orthorhombic Pd₅ZnAl₂ in Cmmm, No. 65 by DFT (PBEsol) → reflectivity at 589 nm 60.58 %, refractive index at a wavelength of 589 nm 2.938, extinction coefficient at 589 nm 3.782, refractive index at a wavelength of 193 nm 1.597, extinction coefficient at 193 nm 1.601